Relaxed structures from a DFT study of Cu on Ga's site at the Ga core of the Frank partial of vacancy type in GaAs (F-43m)

They can include metastable forms and reference structures, such as a clean host or a free molecule. Learned potentials proposed many of the starting structures, and made any amorphous part.

The defect in the dipole's cell (As308CuGa307), relaxed in r2SCAN:
616
Lattice="21.3215 -21.2769 -1.8854 20.0624 21.2769 1.9412 0 0 16.0337" pbc="T T T"
As 23.968 -11.874 0.049
Ga 26.286 -11.04 0.025
As 26.288 -8.584 0.029
Ga 28.533 -7.612 -0.005
Ga 7.866 -6.645 0.043
As 21.696 -5.311 0.05
As 28.517 -5.208 0.012
Ga 23.994 -4.543 0.03
As 7.916 -4.174 0.032
Ga 30.547 -3.852 0.01
Ga 10.278 -3.619 -0.031
Ga 3.357 -2.958 0.03
As 24.091 -2.112 0.032
Ga 26.353 -1.232 0.009
As 3.503 -0.472 0.043
As 37.723 -0.353 0.049
As 19.11 -18.342 0.092
Ga 21.496 -17.579 0.094
As 21.584 -15.117 0.073
Ga 23.94 -14.337 0.059
Ga 16.941 -14.107 0.077
As 16.997 -11.641 0.07
Ga 19.342 -10.951 0.065
Ga 12.428 -10.41 0.078
As 19.373 -8.501 0.062
As 12.444 -7.953 0.09
Ga 21.694 -7.756 0.051
Ga 14.811 -7.391 0.059
As 33.052 -7.406 0.054
Ga 35.273 -6.243 0.058
As 14.844 -4.958 0.061
Ga 17.188 -4.325 0.067
As 35.279 -3.722 0.057
Ga 37.643 -2.847 0.057
As 17.245 -1.906 0.09
Ga 29.516 -1.685 0.088
Ga 19.561 -1.171 0.071
Ga 12.702 -0.591 0.096
Ga 14.952 2.127 0.215
As 12.598 1.742 0.871
Ga 9.47 7.583 1.79
As 7.361 6.19 1.94
As 14.09 7.67 1.926
As 9.529 10.047 1.882
Ga 11.674 11.369 1.925
Ga 27.459 -14.284 2.036
As 27.472 -11.779 2.041
Ga 29.679 -10.604 2.02
As 29.745 -8.13 2.034
Ga 25.139 -7.78 2.036
As 25.12 -5.335 2.033
Ga 27.361 -4.401 1.986
As 4.508 -3.838 2.033
Ga 6.896 -3.169 2.034
As 27.712 -1.998 1.988
As 7.176 -0.653 2.024
As 34.086 -0.288 2.04
Ga 4.818 0.318 2.021
As 22.999 1.172 2.047
Ga 25.312 1.939 2.038
As 4.972 2.82 2.011
As 32.154 3.446 2.03
Ga 7.378 3.61 2.018
Ga 34.535 4.016 2.025
As 25.311 4.347 2.023
As 18.537 4.526 2.042
Ga 27.665 4.892 2.028
Ga 20.827 5.301 2.025
As 34.648 6.506 2.013
As 27.731 7.333 2.008
As 20.847 7.741 1.991
Ga 30.105 7.852 2.008
Ga 23.163 8.474 1.996
Ga 16.338 8.591 1.963
As 30.124 10.311 1.999
As 23.189 10.919 1.981
As 16.307 11.033 1.95
Ga 25.531 11.595 1.988
Ga 18.615 11.868 1.964
As 25.564 14.044 1.978
As 18.639 14.323 1.956
Ga 20.98 15.103 1.966
As 21.048 17.563 1.959
As 22.684 -18.406 2.103
Ga 17.941 -17.491 2.095
As 25.12 -15.144 2.067
As 18.062 -15.013 2.081
Ga 20.422 -14.279 2.078
As 20.475 -11.817 2.068
As 13.544 -11.345 2.071
Ga 22.81 -11.049 2.056
Ga 15.895 -10.721 2.074
As 22.831 -8.594 2.052
As 15.918 -8.269 2.074
As 8.959 -7.573 2.055
Ga 18.264 -7.623 2.067
Ga 11.307 -6.967 2.064
Ga 31.852 -6.73 2.061
As 18.289 -5.186 2.071
As 11.323 -4.482 2.07
Ga 20.603 -4.454 2.059
As 31.851 -4.162 2.055
Ga 13.73 -4.113 2.067
Ga 34.068 -2.884 2.051
As 20.693 -2.018 2.064
As 13.705 -1.717 2.076
Ga 23.004 -1.255 2.052
Ga 16.082 -1.07 2.081
Ga 38.962 0.456 2.051
Ga 31.853 0.954 2.092
As 16.255 1.322 2.091
Ga 18.524 2.096 2.062
Ga 13.992 5.274 2.127
As 11.568 4.756 2.54
As 12.744 1.504 3.386
As 10.848 6.896 3.664
Ga 12.894 8.297 3.907
As 12.888 10.734 3.926
As 15.148 14.261 3.946
As 17.507 17.601 3.949
As 19.978 20.877 3.949
Ga 26.278 -11.023 4.045
As 26.289 -8.556 4.047
As 12.445 -7.944 4.045
Ga 28.516 -7.518 4.028
As 33.065 -7.426 4.041
As 28.462 -5.085 4.037
Ga 24.007 -4.55 4.049
Ga 30.513 -3.724 4.041
As 35.28 -3.718 4.05
Ga 3.358 -2.961 4.029
Cu 29.109 -1.584 4.014
Ga 26.401 -1.238 4.044
As 3.508 -0.476 4.001
Ga 1.17 0.398 3.996
Ga 35.379 0.518 4.037
As 26.426 1.139 4.05
Ga 21.866 2.013 4.049
Ga 15.04 2.119 4.027
As 8.555 2.615 4.046
As 35.624 3.046 4.033
Ga 3.752 3.654 3.997
As 28.762 4.014 4.027
As 21.917 4.448 4.035
Ga 31.131 4.463 4.037
Ga 24.226 5.182 4.039
Ga 17.433 5.351 4.045
As 31.209 6.922 4.018
Ga 33.572 7.469 4.02
As 24.276 7.613 3.999
As 17.439 7.784 3.986
Ga 26.618 8.258 3.986
Ga 19.738 8.586 3.997
As 26.645 10.695 3.986
As 19.75 11.034 3.974
Ga 29.017 11.242 4
Ga 15.133 11.784 3.953
Ga 22.078 11.794 3.982
As 22.122 14.251 3.972
Ga 24.477 14.964 3.983
Ga 17.47 15.133 3.957
Ga 19.876 18.4 3.958
As 19.112 -18.341 4.103
Ga 21.499 -17.581 4.108
As 21.584 -15.117 4.085
Ga 23.94 -14.336 4.075
Ga 16.941 -14.112 4.083
As 23.964 -11.869 4.063
As 16.997 -11.645 4.075
Ga 19.343 -10.952 4.073
Ga 12.434 -10.4 4.06
As 19.375 -8.502 4.07
Ga 21.698 -7.758 4.06
Ga 14.809 -7.373 4.084
Ga 7.859 -6.642 4.059
Ga 35.276 -6.24 4.057
As 21.705 -5.312 4.061
As 14.835 -4.934 4.094
Ga 17.184 -4.323 4.076
As 7.901 -4.167 4.063
Ga 37.644 -2.845 4.064
As 24.13 -2.12 4.053
As 17.244 -1.903 4.066
Ga 19.559 -1.167 4.056
Ga 12.707 -0.783 4.135
As 37.725 -0.351 4.055
Ga 8.25 0.112 4.148
As 30.608 0.205 4.062
As 19.564 1.264 4.091
As 15.169 4.513 4.087
Ga 10.268 -3.644 4.176
Ga 11.028 3.098 4.252
As 10.353 -1.224 4.816
Ga 28.713 1.68 4.773
Ga 9.556 7.34 5.786
As 9.597 9.896 5.832
As 7.349 6.153 5.901
As 13.992 7.539 5.939
Ga 11.678 11.34 5.924
Ga 27.494 -14.305 6.047
As 27.487 -11.795 6.035
Ga 29.708 -10.648 5.952
As 29.759 -8.159 6.002
Ga 31.851 -6.729 6.016
As 31.851 -4.161 6.03
As 4.472 -3.853 6.042
Ga 4.67 0.339 6.031
Ga 31.94 0.834 6.021
As 22.955 1.161 6.047
Ga 25.239 1.901 6.036
As 4.955 2.823 6
As 32.154 3.385 6.024
Ga 7.378 3.603 6.018
Ga 34.523 4.009 6.035
As 25.347 4.329 6.023
Ga 27.691 5.002 5.997
Ga 20.812 5.29 6.04
As 34.647 6.5 6.027
As 27.72 7.411 5.998
As 20.86 7.732 5.997
Ga 30.108 7.869 6.014
Ga 16.252 8.523 5.98
Ga 23.173 8.475 6
As 30.13 10.324 6.007
As 23.191 10.917 5.988
As 16.284 10.987 5.962
Ga 25.537 11.575 5.995
Ga 18.595 11.845 5.974
As 25.564 14.031 5.99
As 18.63 14.308 5.964
Ga 20.973 15.095 5.972
As 21.047 17.558 5.963
As 22.696 -18.405 6.116
Ga 17.939 -17.49 6.104
As 25.138 -15.145 6.076
As 18.06 -15.011 6.091
Ga 20.419 -14.278 6.087
As 20.473 -11.815 6.078
As 13.534 -11.323 6.078
Ga 22.806 -11.046 6.068
Ga 15.894 -10.733 6.079
As 22.83 -8.59 6.066
As 15.92 -8.287 6.077
Ga 25.137 -7.774 6.056
As 8.972 -7.581 6.061
Ga 18.263 -7.628 6.075
Ga 11.356 -7.096 6.077
As 25.121 -5.33 6.063
As 18.285 -5.192 6.077
As 11.409 -4.667 6.084
Ga 20.598 -4.46 6.066
Ga 27.361 -4.388 6.085
Ga 13.743 -4.011 6.101
Ga 6.838 -3.17 6.064
Ga 34.084 -2.905 6.054
As 20.664 -2.026 6.064
As 27.736 -1.989 6.088
As 13.854 -1.565 6.142
Ga 22.98 -1.267 6.05
Ga 16.203 -1.029 6.087
As 6.926 -0.638 6.084
As 34.159 -0.321 6.059
Ga 38.971 0.455 6.062
As 16.056 1.375 6.133
Ga 18.39 2.111 6.079
As 18.509 4.538 6.069
Ga 13.897 5.088 6.073
As 12.108 3.444 6.385
As 10.383 -1.188 7.342
Ga 28.642 1.792 7.255
As 10.705 6.876 7.841
Ga 12.827 8.22 7.934
As 12.871 10.686 7.931
As 15.141 14.255 7.949
Ga 26.286 -11.04 8.048
Ga 28.532 -7.612 8.037
As 33.052 -7.407 8.027
As 28.516 -5.21 8.047
As 7.916 -4.175 8.049
Ga 10.278 -3.619 7.985
Ga 3.357 -2.958 8.047
Ga 29.521 -1.694 8.014
Ga 26.352 -1.236 8.043
Ga 8.336 0.207 7.963
Ga 1.168 0.399 8.037
As 30.56 0.476 8.041
As 26.415 1.145 8.029
As 8.588 2.825 8.046
As 35.623 3.045 8.042
Ga 3.772 3.654 8.006
As 28.743 4.091 8.002
As 21.927 4.446 8.037
Ga 31.129 4.46 8.01
Ga 24.233 5.183 8.01
As 31.212 6.922 8.017
Ga 33.569 7.487 8.024
As 24.274 7.613 8.009
As 17.448 7.784 7.981
Ga 26.619 8.246 8.019
Ga 19.744 8.583 7.99
As 26.643 10.685 8.006
As 19.751 11.031 7.98
Ga 29.011 11.238 8.009
Ga 15.112 11.77 7.955
Ga 22.077 11.789 7.989
As 22.113 14.244 7.98
Ga 24.463 14.953 7.987
Ga 17.466 15.131 7.963
As 17.509 17.602 7.956
Ga 19.883 18.403 7.966
As 20.003 20.881 7.958
As 19.111 -18.342 8.11
Ga 21.496 -17.579 8.112
As 21.584 -15.117 8.09
Ga 23.94 -14.337 8.078
Ga 16.944 -14.104 8.095
As 23.968 -11.875 8.067
As 16.998 -11.639 8.088
Ga 19.343 -10.95 8.082
Ga 12.429 -10.409 8.094
As 26.288 -8.584 8.053
As 19.373 -8.5 8.08
As 12.444 -7.952 8.106
Ga 21.694 -7.756 8.071
Ga 14.811 -7.391 8.076
Ga 7.866 -6.646 8.06
Ga 35.273 -6.243 8.063
As 21.696 -5.311 8.073
As 14.844 -4.958 8.078
Ga 23.993 -4.544 8.068
Ga 17.188 -4.325 8.083
Ga 30.55 -3.861 8.075
As 35.281 -3.722 8.063
Ga 37.644 -2.847 8.072
As 24.089 -2.112 8.062
As 17.244 -1.906 8.104
Ga 19.56 -1.172 8.082
Ga 12.702 -0.592 8.112
As 3.503 -0.472 8.06
As 37.727 -0.353 8.07
Ga 35.381 0.517 8.072
As 19.571 1.259 8.051
Ga 21.871 2.011 8.051
As 15.11 4.53 8.117
Ga 17.389 5.353 8.078
Ga 14.954 2.125 8.232
Ga 10.729 4.366 8.16
As 12.6 1.741 8.887
Ga 9.47 7.584 9.798
As 14.09 7.67 9.938
As 9.53 10.048 9.886
Ga 11.674 11.369 9.915
Ga 29.687 -10.619 10.033
Ga 27.406 -4.382 10.047
As 4.508 -3.84 10.049
As 7.177 -0.654 10.04
Ga 4.818 0.318 10.038
Ga 25.306 1.947 10.04
As 4.972 2.82 10.027
As 32.159 3.465 10.038
Ga 7.377 3.611 10.034
Ga 34.542 4.026 10.043
As 25.305 4.354 10.036
Ga 27.653 4.908 10.024
Ga 20.829 5.301 10.039
As 7.362 6.191 9.953
As 34.651 6.513 10.03
As 27.729 7.344 10.015
As 20.848 7.741 10.007
Ga 30.106 7.852 10.022
Ga 23.164 8.474 10.01
Ga 16.339 8.591 9.978
As 30.124 10.311 10.015
As 23.19 10.918 9.997
As 16.307 11.033 9.965
Ga 25.532 11.591 9.999
Ga 18.615 11.867 9.98
As 25.565 14.042 9.992
As 18.639 14.323 9.971
Ga 20.98 15.103 9.982
As 21.048 17.563 9.976
As 22.684 -18.407 10.12
Ga 17.94 -17.491 10.112
As 25.12 -15.146 10.084
As 18.063 -15.013 10.098
Ga 20.423 -14.278 10.095
Ga 27.461 -14.288 10.052
As 20.477 -11.814 10.085
As 27.475 -11.786 10.057
As 13.545 -11.341 10.088
Ga 22.813 -11.045 10.074
Ga 15.896 -10.719 10.091
As 22.837 -8.587 10.071
As 15.918 -8.268 10.092
As 29.765 -8.157 10.051
Ga 25.146 -7.766 10.059
As 8.959 -7.573 10.072
Ga 18.264 -7.622 10.085
Ga 11.308 -6.967 10.081
Ga 31.893 -6.769 10.058
As 25.148 -5.317 10.06
As 18.287 -5.185 10.089
As 11.323 -4.482 10.087
Ga 20.599 -4.453 10.079
As 31.896 -4.264 10.063
Ga 13.73 -4.113 10.084
Ga 6.896 -3.169 10.051
Ga 34.065 -2.923 10.066
As 20.679 -2.017 10.08
As 27.721 -1.953 10.052
As 13.705 -1.716 10.092
Ga 22.984 -1.249 10.067
Ga 16.082 -1.07 10.097
As 34.079 -0.304 10.062
Ga 38.962 0.455 10.072
Ga 31.88 0.981 10.054
As 22.994 1.178 10.059
As 16.256 1.323 10.109
Ga 18.525 2.096 10.077
As 18.538 4.527 10.059
Ga 13.993 5.275 10.142
As 11.568 4.758 10.553
As 12.745 1.505 11.403
As 10.847 6.899 11.676
Ga 12.891 8.302 11.916
As 12.881 10.739 11.93
Ga 28.513 -7.58 12.044
Ga 3.357 -2.963 12.045
Ga 29.525 -1.694 12.035
As 3.509 -0.478 12.017
Ga 1.171 0.396 12.014
Ga 15.041 2.122 12.045
Ga 3.752 3.652 12.013
As 31.212 6.927 12.034
Ga 33.574 7.475 12.037
As 24.275 7.617 12.016
As 17.438 7.785 12.003
Ga 26.616 8.265 11.999
Ga 19.738 8.585 12.014
As 26.645 10.7 12.001
As 19.749 11.034 11.992
Ga 29.018 11.242 12.016
Ga 15.129 11.783 11.966
Ga 22.078 11.793 11.999
As 22.121 14.25 11.989
As 15.145 14.259 11.956
Ga 24.477 14.961 11.999
Ga 17.467 15.132 11.972
As 17.506 17.6 11.965
Ga 19.876 18.399 11.975
As 19.978 20.876 11.968
As 19.112 -18.343 12.12
Ga 21.497 -17.583 12.124
As 21.582 -15.119 12.102
Ga 23.938 -14.341 12.092
Ga 16.943 -14.109 12.1
As 23.961 -11.877 12.08
As 16.999 -11.644 12.092
Ga 19.344 -10.951 12.089
Ga 26.275 -11.039 12.062
Ga 12.435 -10.396 12.077
As 26.282 -8.58 12.063
As 19.375 -8.501 12.087
As 12.446 -7.941 12.062
Ga 21.697 -7.756 12.077
As 33.076 -7.456 12.06
Ga 14.809 -7.371 12.102
Ga 7.859 -6.641 12.076
Ga 35.279 -6.254 12.075
As 21.706 -5.311 12.078
As 28.501 -5.184 12.054
As 14.833 -4.933 12.111
Ga 24.007 -4.545 12.065
Ga 17.182 -4.322 12.093
As 7.901 -4.167 12.08
Ga 30.549 -3.864 12.057
As 35.286 -3.73 12.068
Ga 37.644 -2.847 12.081
As 24.094 -2.112 12.069
As 17.239 -1.902 12.084
Ga 19.551 -1.163 12.073
Ga 26.358 -1.234 12.062
As 37.718 -0.352 12.073
As 30.541 0.491 12.063
Ga 35.367 0.516 12.058
As 26.399 1.146 12.06
As 19.562 1.267 12.107
Ga 21.864 2.018 12.063
As 8.556 2.616 12.062
As 35.621 3.046 12.051
As 28.739 4.105 12.054
As 15.167 4.518 12.104
As 21.916 4.451 12.052
Ga 31.127 4.468 12.055
Ga 24.225 5.187 12.056
Ga 17.433 5.351 12.062
Ga 10.268 -3.643 12.193
Ga 12.709 -0.782 12.152
Ga 8.251 0.112 12.165
Ga 11.027 3.101 12.266
As 10.354 -1.223 12.833
Ga 28.617 1.817 12.818
Ga 9.559 7.333 13.804
As 9.601 9.882 13.848
As 7.35 6.149 13.918
Ga 11.683 11.325 13.942
Ga 29.717 -10.663 13.973
As 29.778 -8.186 14.017
Ga 4.67 0.338 14.047
As 4.955 2.821 14.017
Ga 7.378 3.601 14.035
As 25.344 4.338 14.043
Ga 27.675 5.052 14.035
As 34.649 6.505 14.044
As 27.713 7.449 14.026
As 13.985 7.549 13.955
As 20.86 7.733 14.015
Ga 30.109 7.873 14.034
Ga 16.248 8.526 13.996
Ga 23.173 8.475 14.02
As 30.133 10.328 14.025
As 23.191 10.917 14.006
As 16.278 10.989 13.978
Ga 25.537 11.574 14.013
Ga 18.591 11.845 13.991
As 25.564 14.03 14.007
As 18.626 14.308 13.981
Ga 20.97 15.094 13.989
As 21.046 17.557 13.98
As 22.695 -18.406 14.132
Ga 17.938 -17.49 14.12
As 25.138 -15.147 14.092
As 18.06 -15.011 14.107
Ga 20.419 -14.277 14.103
Ga 27.495 -14.309 14.064
As 20.475 -11.813 14.094
As 27.49 -11.803 14.052
As 13.534 -11.322 14.095
Ga 22.809 -11.043 14.084
Ga 15.894 -10.733 14.096
As 22.836 -8.585 14.08
As 15.919 -8.287 14.093
Ga 25.144 -7.761 14.066
As 8.972 -7.58 14.078
Ga 18.262 -7.628 14.091
Ga 11.357 -7.095 14.094
Ga 31.89 -6.765 14.054
As 25.148 -5.312 14.068
As 18.283 -5.193 14.093
As 11.409 -4.666 14.101
Ga 20.595 -4.459 14.079
Ga 27.404 -4.373 14.057
As 31.893 -4.255 14.057
Ga 13.743 -4.009 14.118
As 4.472 -3.854 14.059
Ga 6.838 -3.169 14.081
Ga 34.079 -2.938 14.072
As 20.651 -2.025 14.083
As 27.741 -1.948 14.054
Ga 22.961 -1.259 14.068
Ga 16.203 -1.027 14.107
As 6.928 -0.638 14.101
As 34.133 -0.333 14.07
Ga 38.97 0.453 14.077
Ga 31.931 0.861 14.072
As 22.945 1.167 14.066
Ga 25.226 1.909 14.054
Ga 18.391 2.112 14.097
As 32.155 3.402 14.05
Ga 34.526 4.016 14.053
As 18.509 4.539 14.087
Ga 13.893 5.096 14.089
Ga 20.812 5.29 14.059
As 13.854 -1.564 14.16
As 16.056 1.377 14.151
As 12.107 3.45 14.399
Ga 28.622 1.814 15.292
As 10.383 -1.188 15.36
As 10.704 6.876 15.864
Ga 8.336 0.208 15.981
As 26.402 1.148 16.048
Ga 3.772 3.653 16.022
As 28.738 4.113 16.021
Ga 31.128 4.462 16.044
Ga 24.233 5.183 16.035
As 31.212 6.924 16.037
Ga 33.569 7.488 16.042
As 24.273 7.613 16.03
As 17.445 7.785 15.997
Ga 12.824 8.223 15.959
Ga 19.743 8.583 16.008
As 12.865 10.69 15.962
As 26.642 10.692 16.03
As 19.749 11.031 15.996
Ga 29.012 11.24 16.027
Ga 15.109 11.768 15.976
Ga 22.075 11.789 16.006
As 22.112 14.244 15.997
As 15.138 14.253 15.974
Ga 24.463 14.952 16.004
Ga 17.463 15.13 15.982
As 17.507 17.601 15.974
Ga 19.882 18.402 15.983
As 20.003 20.88 15.974
Ga 1.168 0.398 16.052
As 30.54 0.494 16.077
Ga 35.374 0.516 16.078
As 19.571 1.26 16.071
Ga 21.871 2.012 16.076
As 8.588 2.825 16.063
As 35.622 3.044 16.056
As 21.927 4.446 16.058
As 15.107 4.533 16.132
Ga 17.386 5.354 16.096
Ga 26.616 8.255 16.053
Ga 10.73 4.365 16.181
